When Ga3B3As4Bi2 (P3m1) (+3% uniaxial strain along [11-20]) is calculated with PET-OMAD-S (machine-learned potential), the strain energy is 6.039 meV/atom and the longitudinal stress in uniaxial tension (+) or compression (−) is 3.128 GPa.
We ran HSE12 on 1T-HfS₂ (-1% uniaxial strain parallel to [0001]) and found that its theoretical band-gap energy is 2.19 eV. In the lab, unstrained HfS2 (P-3m1) shows a band gap of 2.0 eV (indirect).
When Ta₅CoRu₅Pt (#44) is calculated with r2SCAN+rVV10, the volume per atom is 15.1 A^3/atom.
We ran rev-vdW-DF2 on HfZrTaSe₆ (#156) and found that its volume per atom is 23.8 A^3/atom.